compound	space group	functional	largest atomic moment [μB]	magnetisation [T]	lead of parallel spins over the best other order [meV per magnetic atom]
GeO<sub>4</sub>Re	P2<sub>1</sub>/c	hybrid DFT (HSE06)	1.42	0.00	-149